Q: What does HISS give for the (100) La2SrS2F4 surface [I4/mmm] (6.0 Å thick film)?
A: The calculated bandgap is 2.68 eV.

Q: What does r²SCAN give for the (010) Al2Sr3Si2 surface [Immm] (9.5 Å thick film)?
A: The surface energy is 0.90 J/m².

Task: estimate the CAM-B3LYP result for a phosphorus atom occupying a sulfur lattice site in NbCs2SBr5 [I4mm] (1/4 substitution) (remark: doubtful).
Answer: calculated largest eigenvalue gap in the neighborhood of the Fermi level 3.939 eV

Q: What does PBEsol give for a (110) film of Zr2NbIn (about 12 Å thick, with Sn for the outermost In)?
A: The workfunction is 4.34 eV.

Task: estimate the MACE-MPA-0 (machine-learned potential) result for a neutral vacancy on the titanium sublattice (next to 3 Cu, 6 Ga and 4 Ti) in Ga3CuTi3 [C2/m] (42-atom cell, μi = μi(pure element)).
Answer: defect formation enthalpy ΔHf 1.82 eV

Task: estimate the r²SCAN result for a barium atom occupying a rubidium lattice site in RbICl [P-1] (1/10 substitution).
Answer: substitutional energy -2.20 eV

Q: What does HSE03 give for a germanium atom occupying a tin lattice site in SnHgAg2STe3 [Cm] (1/4 substitution)?
A: The calculated largest eigenvalue gap in the neighborhood of the Fermi level is 0.307 eV and the calculated energy gap between occupied and unoccupied states is 0.307 eV.

Q: What does PBEsol give for SrMgZn [P-6m2] (remark: without LO-TO splitting)?
A: The highest optical phonon frequency at Γ is 217 cm^-1.

Task: estimate the r²SCAN result for an yttrium atom occupying a lanthanum lattice site (site 2 of 3) in La2O3 (lanthanum(III) oxide) [R-3] (1/12 substitution).
Answer: substitutional energy -0.38 eV

Task: estimate the BEEF-vdW result for Co8MoNb2Ta [P3m1].
Answer: average DOS within approximately ±0.4 eV of the Fermi level 1.447 states/eV per atom, electron spin polarization in an energy window around EF -9.85 % and largest local magnetic moment (spin contribution) 0.989 Bohr magnetons

Q: What does PBEsol give for the (101) surface of TaIr [I41/amd] (10.6 Å film)?
A: The average DOS within approximately ±0.2 eV of the Fermi level is 0.887 states/eV per atom.

Task: estimate the r²SCAN result for the (110) surface of W4Rh5Zn [P4/mmm] (5.8 Å film).
Answer: average nearest-neighbor distance ⟨dNN⟩ 2.638 angstrom, film thickness (nucleus to nucleus) 4.219 angstrom and shortest nearest-neighbor distance 2.569 angstrom

Task: estimate the PBEsol result for Cu2AuRh [P4/mmm].
Answer: lowest zone-center optical phonon frequency (negative if imaginary) 88.86 cm^-1

Q: What does HSE12 give for the (001) AlCu3Ag2 surface [P2/m] (13.1 Å thick film) (remark: doubtful: it includes the strain energy of another functional's geometry)?
A: The surface energy is 1.13 J/m².

Task: estimate the r²SCAN result for the (100) β-TaNO surface (14.7 Å thick film).
Answer: E_vac − E_CBM 5.08 eV

Task: estimate the HSE06 result for SnSeO5 [C2/c].
Answer: calculated bandgap 3.79 eV

Q: What does r²SCAN give for VNb2In4PO16 [Imm2]?
A: The excess enthalpy over a mechanical mixture of Amm2 In2NbVO8 and Amm2 In2NbPO8 is 3.780 meV per atom.

Task: estimate the optB88-vdW result for the (110) surface of CaSn2S3 [I4/mmm] (11.4 Å film).
Answer: surface energy 0.39 J/m²

Task: estimate the optB86b-vdW result for V substituting for Nb in B-Nb2O5 [C2/c] (1 in 8) (remark: doubtful: it includes the strain energy of another functional's geometry).
Answer: substitutional energy 1.76 eV

Q: What does HSE06 give for a nanosheet of CoTeI [C2/m] (thickness of 3 layers)?
A: The calculated minimum direct band gap is 1.468 eV.

Task: estimate the optB88-vdW result for Zn substituting for Ge (6-fold site) in Ca3Mg4Ge4 [C2/m] (1 in 12) (remark: doubtful: it includes the strain energy of another functional's geometry).
Answer: substitutional energy 1.14 eV

Q: What does PET-OMat-S (machine-learned potential) give for Ni3Ir [P4/mmm]?
A: The average volume per atom is 11.8 Å3/atom.

Q: What does PBEsol give for a gallium atom occupying an aluminum lattice site in AlPtLa2 [R3m] (1/8 substitution)?
A: The average DOS within approximately ±0.4 eV of the Fermi level is 0.705 states/eV per atom.

Task: estimate the r2SCAN+SOC result for the (100) face of AgSbS2 (silver antimony disulfide) [Pnma] (15.4 Å thick film) (remark: doubtful: it includes the strain energy of another functional's geometry).
Answer: surface energy 0.38 J/m²

Q: What does r²SCAN give for the (110) MnMoSc2 surface [P4mm] (6.4 Å thick film)?
A: The average DOS within approximately ±0.2 eV of the Fermi level is 0.907 states/eV per atom.

Q: What does PBEsol give for a germanium atom occupying an antimony lattice site (site 2 of 2) in AlIn3As2Sb2 [P3m1] (1/8 substitution)?
A: The substitutional energy is 0.32 eV.

Q: What does PET-MAD-S 1.6 (machine-learned potential) give for ZrSc4Mg [P4/mmm]?
A: The bulk modulus is 48 GPa.

Task: estimate the PBEsol result for neutral sulfur on the thallium site in TlCu4S3 [P4/mmm] (32-atom cell, μi = μi(pure element)).
Answer: defect formation enthalpy ΔHf 1.72 eV

Task: estimate the MACE-MPA-0 (machine-learned potential) result for a neutral vacancy on the titanium sublattice in ZnNbTi2 [I4/mmm] (36-atom cell, μi = μi(pure element)).
Answer: defect formation enthalpy ΔHf 2.10 eV

Q: What does HSE06+D3(BJ) give for Sb2Se2Te [R-3m]?
A: The calculated largest eigenvalue gap in the neighborhood of the Fermi level is 0.761 eV and the calculated energy gap between occupied and unoccupied states is 0.761 eV.

Task: estimate the r²SCAN result for a tantalum atom occupying a tungsten lattice site in WMoO6 [P4mm] (1/4 substitution) (remark: doubtful).
Answer: substitutional energy -0.68 eV

Q: What does LDA give for SnHf5Sb2 [C2/c]?
A: The average DOS within approximately ±0.4 eV of the Fermi level is 0.728 states/eV per atom.